Simulation summary

At the r²SCAN level, an O atom (bonded to 2 In, 1 Ga and 1 Zn at 1.93 to 2.16 Å) in non-crystalline In–Ga–Zn oxide with [In]:[Ga]:[Zn] = 2:1:1 (pristine, quenched model 5) (remark: such values missed their lab check; a learned potential made the glass) shows a ¹⁷O C_Q of 1.63 MHz and an asymmetry parameter of the nuclear quadrupole interaction of 0.56. At the r²SCAN level, manganese substituted for titanium at the (011) twin boundary in C54-structured TiSi2 (one solute atom per 1.13 nm², Miller indices for the setting with short a, intermediate b and long c) (remark: not checked against measurements) shows a change in ideal work of separation per segregant atom, Rice-Wang thermodynamic model, segregant at its most favourable site on either fracture surface (negative if embrittling) of -0.89 eV, a change in ideal work of separation per area, solute in its most stable free-surface site on either side of -0.13 J/m² and a ΔE_seg,surf vs substitutional site in bulk TiSi2, most stable site on either fracture surface, negative if bound of -0.85 eV. At the HISS level, N on O's site with added H near the interface of amorphous SiO2 on amorphous InGaZnO4 (model 2) (1.8 Å into the amorphous SiO2 from interface 1) (remark: one site in one model; shallow levels aren't counted; the passivant doesn't stay bonded at the defect) shows a stable defect charge at EF − EV = 0, with EV that of a-InGaZnO4 of 3 e and a defect charge state with the Fermi level at the conduction band edge of amorphous InGaZnO4 of 0.00 e. At the r2SCAN+rVV10 level, B-doped zinc-blende Al0.67Sc0.33N (12.5% of cations replaced) (0 GPa, Al26Sc16B6N48 quasirandom supercell, single configuration) shows a unit-cell volume per cation site of 22.17 Å^3. According to r2SCAN-D4//ωB97X-D3(BJ), the gas-phase ligand exchange Ru(acac)2(CO)2 + SiH2Cl2 → Ru(acac)Cl(CO)2 + SiH2ClOC(CH3)(CHC(CH3)(O)) (acac: acetylacetonate) (remark: not checked against measurements) has a ΔrH(298 K) of 86.9 kJ/mol. According to r²SCAN, the vacancy–vacancy complex (Va_O–Va_O) in ZnO (M_tot = 1 μ_B at q = +3, M_tot = 0 μ_B at q = +2) (remark: one charge is never the lowest (negative U); the pair isn't bound at some charges; one charge would lose its carrier to a band) has a ΔQ (+3/+2) of 5.67 amu^½ Å and a largest shift in atomic position between the relaxed +3 and +2 charge states of 0.42 Å. According to r2SCAN+rVV10, a C atom (bonded to 3 C and Mg; one of 2 alike) of intact adsorbed Mg(EtCp)2 on α-cristobalite SiO2(101) with 4.9 single silanols per nm² (coverage 0.61 per nm²) has a minimum bond distance r_min(C–C) of 1.42 Å, a longest C–C bond length of 1.50 Å, a bond length d(C-Mg) of 2.40 Å and a perpendicular height above the outermost heavy atom of the adsorbate-free substrate of 2.5 Å. According to r²SCAN, an O atom (bonded to 3 In; 1.54 Å from the defect) at interstitial H (charge +1; as a hydroxyl; nearest metals Zn at 2.3 Å, In at 2.6 Å, In at 2.7 Å, In at 2.8 Å and In at 2.8 Å) in amorphous ternary oxide containing indium and zinc in a mole ratio of 2 to 1 (remark: not checked against measurements; a learned potential made the glass; without the cell's charged background, about 0.2 eV higher per unit of positive charge; with the core hole its sign may differ) has an initial-state oxygen 1s core-electron binding energy minus its mean value in the film without defects of 0.09 eV and a defect-induced initial-state shift in the O 1s binding energy of the same atom of 0.42 eV. According to r2SCAN on r2SCAN+rVV10 geometries, an O atom (in C5H13AlO; bonded to C and Al, and to Si of the surface) of reacted AlMe2(OiPr) (inserted into a surface Si-Si bond) on Si(100)-(2×1) with two H atoms per dimer, one at each end (surface coverage 0.85 nm⁻²) (remark: other products may be lower) has an O Bader charge (ground state) of -1.46 e, a final-state partial charge on O from Bader analysis, including the charge of the core hole of -0.88 e and a number of electrons gained by the adsorbate on core-hole formation from Bader analysis, which overestimates the charge transfer of 0.21. At the r2SCAN on r2SCAN+rVV10 geometries level, an N atom (in C2H6N; bonded to 2 C, and to 2 Rh of the surface) of reacted Ta(NMe2)5 (split into C8H24N4Ta (on Rh) and C2H6N (on Rh)) on bare Rh(111) surface (surface coverage 1.01 nm⁻²) (remark: other products may be lower) shows a N Bader charge (ground state) of -1.01 e, a final-state partial charge on N from Bader analysis, including the charge of the core hole of -1.10 e and a number of electrons gained by the adsorbate on core-hole formation from Bader analysis, which overestimates the charge transfer of 0.79. According to PBE0-D3(BJ)/SMD//B3LYP-D4, Si-Si bond cleavage in SiH2(OH)-Si(OH)3 (a cluster model of silicon) by HF2⁻ in aqueous solution (associative attack at 1 molar etchant, with 3 more water molecules included explicitly) (remark: this method missed its lab check; the change with temperature is unreliable; B3LYP-D4 and ωB97M-V disagree, so the saddle may be misplaced) has a log10 of the Eyring rate constant per bond (s⁻¹) at 80 °C and 1 M etchant of -2.7. At the HSE06 level, the F–vacancy complex (F_C–Va_C) in 4H-SiC (4H polytype, charge 0, spin 1/2, on the quasi-cubic site of C and the quasi-cubic site of C, about C1 symmetry, nucleus: Si with 3 C at 1.88 to 1.96 Å and 1 Si at 2.43 Å, 2.96 Å from the atom with the most spin) (remark: the isotropic part lacks core polarization) shows a smallest-magnitude principal value of the ²⁹Si hyperfine tensor of -52.3 MHz, a ²⁹Si principal hyperfine coupling constant (intermediate in magnitude) of -52.9 MHz and a largest-magnitude principal component of A(²⁹Si) of -62.0 MHz. At the HSE06 + Boltzmann transport with a constant relaxation time level, LiTi3S6 (space group #164) (DFT-r2SCAN optimised crystal structure) (remark: the same calculation in r2SCAN missed its lab check on Hall coefficients for a constant mean free path; without dispersion, so weakly bound layers or chains may lie too far apart; so anisotropic that a polycrystal's value can lie far from the mean; numerically unsure, as it hardly conducts in one direction) shows an ordinary Hall coefficient R0 at 295 K in a weak field parallel to a (negative for electron-like carriers) of -12.0 ×10⁻¹⁰ m³/C, a low-field ordinary Hall coefficient RH at 295 K for B ∥ c of -6.16 ×10⁻¹⁰ m³/C and a 295 K ordinary Hall coeff. (low field, avg. over directions, − for electrons, + for holes) of -10.1 ×10⁻¹⁰ m³/C. At the transition-state theory on HSE06-D3(BJ)//r2SCAN+rVV10 level, the reaction Ge-H* + SiH3Me → Ge-SiH2Me* + H2 (SiH3Me = methylsilane) on H-terminated Si0.5Ge0.5(100)-(2×1) (one H per dimer atom) (at a gas pressure of 10 Pa, in a 1.22 nm² simulation cell) (remark: r2SCAN+rVV10 missed its lab check on sticking probabilities; one random arrangement of the alloy) shows a log10 of the first-order rate constant for reaction of the adsorbed species, in s⁻¹, at 250 °C of -6.3. According to r2SCAN+rVV10, S substituting for Al at the coincidence interface of Al-terminated θ-CuAl2(001) with two sheets of graphene (most stable site, one solute atom per 1.08 nm², matched at 3:20 surface cells, rotated by 15°, graphene strained by 3.5% and -0.4%) (remark: an idealized interface, with no sites tried inside the graphene) has a nearest Al neighbour distance from the S solute of 2.29 Å, a nearest Cu neighbour distance from the S solute of 2.34 Å, a nearest C neighbour distance from the S solute of 2.97 Å and a site volume of the S solute from Voronoi tessellation of 21.2 Å^3. At the ωB97X-D3(BJ) level, the gas-phase reaction Ru(C2H5)Cp(CO) + SiH(OSiH3)3 → RuH(Si(OSiH3)3)(C2H5)Cp(CO) (second reactant: a molecular model of a hydride; surface modeled: silica) shows an atomic charge of Ru in the first reactant from Hirshfeld population analysis of 0.29 e, a H–Si interatomic distance for the bond undergoing reaction in the second reactant of 1.47 Å and a Mayer bond order of the second reactant's reacting hydrogen–silicon bond of 0.97. At the r2SCAN+rVV10 level, the reaction NH3(g) → NH2* + H* (dissociative adsorption; NH2 goes to the Ga atom and H to the N atom) at two bonded surface atoms (bare Ga and bare N) on clean In0.25Ga0.75N(10-10) surface (1.39 nm² surface cell) (remark: one random arrangement of the alloy) shows a r(N-Ga), bond formed, in the product geometry of 1.85 Å and a r(H-N), bond formed, in the product geometry of 1.02 Å. At the r2SCAN+rVV10 level, the reaction Si-OH + HF → Si-F + H2O of one molecule with one Si-OH bond in amorphous SiO2 with one OH group to six Si (modelled as Si36O75H6) (at one 1.61 Å bond picked as typical, with the attacked Si bonded to 4 O, and the leaving O to 1 H and 1 Si at an angle of 127° to the bond, in the product) (remark: the glass is a bond-switching model) shows a net charge on the attacked Si by Bader partitioning of 3.27 e and a Bader charge of the molecule-derived F of -0.85 e. According to r²SCAN, orthorhombic antipolar HfO2 (space group No. 61, Pbca) containing cerium on 6.25% of its cation sites (lattice-matched to the polar phase's (001) plane under -3% biaxial strain, own minimum-energy orientation, cation disorder from a single Hf30Ce2O64 SQS) (remark: not checked against measurements) has a relative energy with respect to the ferroelectric Pca2_1 film of -83.7 meV per formula unit. At the PBEsol level, a single Ir atom adsorbed on Ti(0001) at a biaxial strain of −1.5% (remark: the same calculation in r2SCAN+rVV10 missed its lab check on metal adatoms; the program warned about an electronic state) shows an adatom binding energy relative to the free atom (negative = bound) of -9.276 eV. At the ωB97M-V//ωB97X-D3(BJ) level, the dissociative attachment process e + CrO2Cl(NH2) → O + CrOCl(NH2)⁻ in the gas phase (remark: not checked against measurements; unsure, as CCSD(T) disagrees; the double hybrid and the other functionals disagree) shows a thermochemical threshold at 0 K of 1.69 eV. According to rev-vdW-DF2//r2SCAN+rVV10, MeCHO adsorbed on β-Si3N4(0001) with 6.0 NH2 and 6.0 NH per nm² (coverage 0.67 per nm², reacted: C2H6NO (with NH2 from the surface, on Si)) (remark: not checked against measurements; other products may be lower) has an energy of reactive adsorption from the gas phase, negative for exothermic adsorption of -1.03 eV. According to harmonic transition-state theory on RPBE//rev-vdW-DF2, C2H5* → C2H4* + H* on Al/Co-terminated CoAl(110) has a lg(k_fwd/s⁻¹) at 200 °C of 9.7, a lg(k_fwd/s⁻¹) at 300 °C of 10.1, a lg(k_fwd/s⁻¹) at 400 °C of 10.4 and a log10 of the reverse reaction rate per site in s⁻¹ at unit coverages and 300 °C of 5.1. At the RPBE-D3(0) on r2SCAN+rVV10 geometries level, one Ne atom on free-standing graphene with a divacancy (remark: r2SCAN+rVV10 missed its lab check on the few such cases measured; partly strain, at r2SCAN+rVV10's lattice constant) shows a relative energy of the membrane-crossing TS (free gas + sheet = 0) of 6.33 eV and an activation energy for permeation from the physisorbed state of 6.36 eV. According to optB88-vdW//rev-vdW-DF2, the reaction Ru(C2H5)Cp(CO)2* → Ru(CH3CH)Cp(CO)2* + H* on Ru(0001) precovered with 1.9 (Cp) per nm² (surface cell area 1.59 nm²) (remark: the same calculation in rev-vdW-DF2 missed its lab check on clean surfaces' barriers) has an energy barrier for the surface reaction from the adsorbed initial state of 0.58 eV, a transition-state energy relative to the gas-phase reactant of -2.12 eV and a transition-state energy relative to that on the clean surface, both referenced to the gas phase of 0.17 eV. According to r²SCAN, monoclinic (P21/c) HfO2 with Si on 9.38% of the cation sites (stress-free, one quasi-random Hf29Si3O64 cell) (remark: the monoclinic phase is strongly distorted) has a tr(ε^S)/3 (static, relative) of 18.8, a lowest principal static dielectric constant at constant strain of 15.3, an intermediate principal static κ at fixed strain of 18.5 and a largest principal static relative permittivity ε^S of 22.6. At the HSE06+rVV10 on r2SCAN+rVV10 geometries level, lone zinc atom on a free-standing one-layer 1H-MoS2 membrane with one vacant S column (two S atoms missing) (remark: not checked against measurements; assumes that the spin changes freely) shows a cross-layer diffusion barrier starting at the landing site of 2.65 eV. According to r²SCAN, a H interstitial defect in MgO (charge +1, C3v symmetry, local vibrational mode: the highest of 2, mainly a stretch of O-H) has a harmonic frequency of 3454 1/cm, a wavenumber ν̃ in the harmonic approximation for ²H on the defect's H site of 2520 1/cm and a ¹⁸O-labelled mode wavenumber in the harmonic approximation (label replacing one ¹⁶O at 0.97 Å from the H of the defect) of 3442 1/cm. According to PBE0-D3(BJ)/SMD//B3LYP-D4, the aqueous cleavage of the Ga-N bond of Ga(OH)2(H2O)-NHGa(OH)2(H2O) (a cluster model of GaN) by OH⁻ (3 further explicit waters, etchant at 1 mol/L, hydrolysis) (remark: this method missed its lab check; the metal has fewer neighbors than in many solids, so may react far more easily than its film; the metal may hold too few waters; ωB97M-V's barriers on metals are below measured ones; forms with a further bridge, which can be much lower, were left out) has a Gibbs energy of activation at 25 °C taken as the largest increase from the reactants or any preceding minimum of 65.5 kJ/mol and a log10 of the Eyring rate constant per bond (s⁻¹) at 25 °C and 1 M etchant of 1.3. According to LAK on r2SCAN geometries, an O atom (bonded to 3 In and 1 Zn; 2.93 Å from the defect) at interstitial H (charge -1; as H on metal; nearest metals In at 1.8 Å, In at 2.0 Å, Zn at 3.0 Å, Zn at 3.0 Å and Zn at 3.2 Å) in non-crystalline In–Ga–Zn oxide with [In]:[Ga]:[Zn] = 1:1:4 (remark: such values missed their lab check; a learned potential made the glass; usually not the lowest form at this charge; includes a lasting rearrangement of the glass) has a ¹⁷O C_Q of -2.81 MHz. At the r2SCAN+rVV10 level, a short-circuited Pt(001)/PbTiO3(001)/Pt(001) capacitor with a tetragonal P4mm film (17 cation planes thick, ending in PbO, fcc Pt strained to fit the film, abrupt single-domain model, with Ca in place of all the outermost cations at its top interface, polarized away from the top interface, planes counted from the interface that the polarization points away from) (remark: not checked against measurements) shows a polar cation–anion offset (out of plane, cation plane no. 13) of 0.42 Å, a polar cation–anion offset (out of plane, cation plane no. 14) of 0.31 Å, a polar cation–anion offset (out of plane, cation plane no. 15) of 0.42 Å, a polar cation–anion offset (out of plane, cation plane no. 16) of 0.31 Å and a polar cation–anion offset (out of plane, cation plane no. 17) of 0.43 Å. According to transition-state theory on ωB97M(2)//PBE0-D3(BJ), the gas-phase reaction Ni(EtCp)2 + H2O → Ni(EtCp)(OH) + EtCpH (remark: not checked against measurements; the barrier from the reactants' complex may be much higher) has a common logarithm of the pseudo-unimolecular rate constant in s⁻¹ at 200 °C with the co-reactant at 100 Pa of -12.3, a common logarithm of the pseudo-unimolecular rate constant in s⁻¹ at 300 °C with the co-reactant at 100 Pa of -9.8 and a common logarithm of the pseudo-unimolecular rate constant in s⁻¹ at 400 °C with the co-reactant at 100 Pa of -8.0.